We ran PET-MAD-S 1.6 (machine-learned potential) on HgInPTe [R3m] and found that its bulk modulus is 52 GPa.